O4 P1 Tb1 [I4₁/amd, #141] / r2SCAN / shear modulus 65 GPa / modulus of elasticity 170 GPa
TaWCo6 [P-6m2] / r2SCAN / cell volume per atom 11.7 Å³/atom
Cs1 O3 P1 [P2₁/c, #14] / r²SCAN+rVV10 / lattice thermal conductivity along the most conductive direction at 300 K (BTE, r2SCAN) 3.56 W/m·K
Ge2 Mn6 Sc1 Sn4 [P6/mmm, #191] / r2SCAN / volumetric mass density 7.34 g/cc / decomposition energy ΔE_d (compound minus competing phases) 13 meV per atom / cohesive energy 3.61 eV per atom / total density of states (TDOS) at E_F 0.55 per eV per atom
Co3 Fe13 [P4/mmm, #123], (210) surface / r2SCAN / γ_surf 2.70 J/m2
Ti2W2C3 [C2/m] / r2SCAN / formation energy per atom -0.58 eV per atom
O5 Te1 Zn2 [C2/c, #15] / r2SCAN / volumetric mass density 6.29 g/cc / decomposition energy ΔE_d (compound minus competing phases) 20 meV per atom / cohesive energy 3.80 eV per atom
Ba1 C4 O4 [I4/mcm, #140] / HSE06 with spin-orbit coupling / calculated E_g 4.15 eV
C2 Ta1 Th1 [Pnma, #62] / r2SCAN / pressure coefficient dν/dP of the highest optical mode at Γ 3.89 cm⁻¹ per GPa / mode Grüneisen parameter γ_i for the highest zone-centre optical mode 1.26 / dω/dP of the highest Raman-active mode 3.89 cm⁻¹ per GPa / min. mode Gruneisen parameter at Γ (wavenumbers over 50 cm⁻¹) 0.81 / bulk modulus under hydrostatic pressure 210 GPa
MgNbN2 [R-3m] / r²SCAN+DMFT at 600 K with no U on the anions, paramagnetic / DMFT energy of the lowest plasmon for the most conductive or the average polarisation 1.87 eV
In2 O7 Si2 [C2/m, #12] / r2SCAN / phononic thermal conductivity κ_ph parallel to the crystallographic a axis at 300 K from the BTE at the r2SCAN level 8.98 W/m·K / b-axis lattice thermal conductivity at 300 K from the Boltzmann transport equation with r2SCAN 7.90 W/m·K / κ_L,c(300 K) from DFT (r2SCAN) + phonon BTE 10.51 W/m·K / Λ at κ_cum/κ_L = 0.5 (r2SCAN phonon BTE, 300 K) 57.3 nm / r2SCAN-BTE orientationally averaged lattice thermal conductivity at 300 K in the isotopically pure limit 9.23 W/m·K / 4ph scattering rate Γ_4ph normalised by the total rate for heat-carrying modes at 300 K (BTE with r2SCAN force constants) 12.2 %
Er2 Ga1 Te1 [Cmcm, #63] / r2SCAN (remark: without scattering by electrons; metallic, and in good metals electrons carry most of the heat; the lattice part leaves out scattering by electrons, so may be too high) / phononic thermal conductivity κ_ph parallel to the crystallographic a axis at 300 K from the BTE at the r2SCAN level 6.94 W/m·K / b-axis lattice thermal conductivity at 300 K from the Boltzmann transport equation with r2SCAN 2.90 W/m·K / κ_L,c(300 K) from DFT (r2SCAN) + phonon BTE 6.89 W/m·K / r2SCAN-BTE orientationally averaged lattice thermal conductivity at 300 K in the isotopically pure limit 5.65 W/m·K / lattice thermal conductivity along the most conductive direction at 300 K (BTE, r2SCAN) 6.94 W/m·K
zinc-blende GaP [F-43m], (110) surface / r²SCAN+rVV10 / γ_surf 1.06 J/m2; vs experiment: surface energy 1.9 J/m² (zinc-blende, (110) face)
Be1 Cd1 Se2 [I-42d, #122] / r2SCAN / phononic thermal conductivity κ_ph parallel to the crystallographic a axis at 300 K from the BTE at the r2SCAN level 7.62 W/m·K / b-axis lattice thermal conductivity at 300 K from the Boltzmann transport equation with r2SCAN 7.62 W/m·K / κ_L,c(300 K) from DFT (r2SCAN) + phonon BTE 6.29 W/m·K / Λ at κ_cum/κ_L = 0.5 (r2SCAN phonon BTE, 300 K) 162.1 nm / r2SCAN-BTE orientationally averaged lattice thermal conductivity at 300 K in the isotopically pure limit 7.38 W/m·K / 4ph scattering rate Γ_4ph normalised by the total rate for heat-carrying modes at 300 K (BTE with r2SCAN force constants) 10.8 %
As1 Na1 Te2 Zr2 [P-3m1, #164] / Meep, on r²SCAN / extinction ratio of the wire grid at 365 nm 25.2 dB / TM transmittance of the wire-grid polarizer at 365 nm 67 %
Ba2 La3 Nb1 O15 Ti3 [P3c1, #158] / HSE06 / cell volume per atom 13.2 Å³/atom
Mo1 Ru3 Y2 [P6₃/mmc, #194] / r²SCAN+rVV10 / cell volume per atom 17.9 Å³/atom
In4As3Se [I-42m], (110) surface / r²SCAN+rVV10 / γ_surf 0.60 J/m2
Cd1 In4 P4 S1 [R3m, #160], temperature: 300, grain: 20, mass of: Cd, mass: 65.4 / Boltzmann equation in r²SCAN+rVV10, with Cd's mass set to 65.4 / average lattice thermal conductivity at 300 K (BTE, r2SCAN) with the atomic mass of one element changed 27.31 W/m·K / maximum directional κ_L at 300 K from the r2SCAN phonon Boltzmann transport equation with one element's mass modified 29.26 W/m·K / r2SCAN BTE phonon thermal conductivity κ_ph in the direction of poorest heat conduction at 300 K, with one element assigned a different mass 23.41 W/m·K / κ_L,max/κ_L,min at 300 K (r²SCAN, BTE, mass of one element modified) 1.25 / mean phonon thermal conductivity of the isotopically pure crystal at 300 K from the Boltzmann transport equation in r2SCAN, with the mass of one element altered 27.73 W/m·K / average phonon linewidth-to-frequency ratio at 300 K from the r2SCAN Boltzmann transport equation with the mass of one element modified 0.72 %
P2 Pb2 Se6 [P2₁/c, #14] / r²SCAN's bands fitted to HSE06's (with spin-orbit coupling) / HSE06+SOC band gap of the bands used 2.04 eV
Cu3 Hg1 Te2 [C2/m, #12] / r²SCAN+rVV10 / formation energy per atom -0.04 eV per atom
Br1 I2 La1 [Cmcm, #63] / r²SCAN+rVV10 / lattice thermal conductivity along the most conductive direction at 300 K (BTE, r2SCAN) 2.48 W/m·K
N4 Y1 Zr3 [Cmmm, #65] / r2SCAN / r2SCAN resistivity of a square wire of width 8 nm at 300 K 26.4 micro-ohm cm
Ca4 La1 Te5 [I4/mmm, #139] / r²SCAN+rVV10 / volumetric mass density 4.81 g/cc / decomposition energy ΔE_d (compound minus competing phases) 18 meV per atom / cohesive energy 4.45 eV per atom / total density of states (TDOS) at E_F 0.19 per eV per atom